* ScGeSe3 in #36, hole-type charge carriers: HSE06+SOC Seebeck coefficient at 600 K (doping 1e+18 per cm³) 4 μV/K, Seebeck coefficient at 600 K (doping 1e+19 per cm³) 4 μV/K, Seebeck coefficient at 600 K (doping 1e+20 per cm³) 3 μV/K, Seebeck coefficient at 600 K (doping 1e+21 per cm³) 1 μV/K
* HgGeS in #59, electron transport: HSE06+SOC Seebeck coefficient at 600 K (doping 1e+18 per cm³) -5 μV/K, Seebeck coefficient at 600 K (doping 1e+19 per cm³) -6 μV/K, Seebeck coefficient at 600 K (doping 1e+20 per cm³) -18 μV/K, Seebeck coefficient at 600 K (doping 1e+21 per cm³) -58 μV/K
* Bi10Mo3O24 (bismuth molybdenum oxide) in #5, electron transport: HSE06+SOC Seebeck coefficient at 600 K (doping 1e+18 per cm³) -704 μV/K, Seebeck coefficient at 600 K (doping 1e+19 per cm³) -505 μV/K, Seebeck coefficient at 600 K (doping 1e+20 per cm³) -308 μV/K, Seebeck coefficient at 600 K (doping 1e+21 per cm³) -117 μV/K
* Ca3Al3SbSi2O14 in #150, electron transport: r²SCAN+SOC Seebeck coefficient at 600 K (doping 1e+18 per cm³) -500 μV/K, Seebeck coefficient at 600 K (doping 1e+19 per cm³) -304 μV/K, Seebeck coefficient at 600 K (doping 1e+20 per cm³) -130 μV/K